Computed values

HSE run on a Si dangling bond (backed by two N and one O) near the interface of Si4O5N2 on Si(001), 4.1 Å into the amorphous Si4O5N2 from interface 1 (remark: one site in one model; one charge is only metastable; this method missed its lab check) finished: 0/-1 CTL referenced to the VBM of amorphous Si4O5N2 = 3.67 eV, CTL (0/-1) depth below the a-Si4O5N2 CBM = 2.33 eV